DFT results

At the r²SCAN+rVV10 level, one Sr atom on substrate-free monolayer 1H-WS2 with an isolated O_S point defect in the top S sublayer (adatom arriving from the upper side, at its relaxed position) (remark: this method missed its lab check) shows a height above the sheet's mid-plane of 3.30 Å.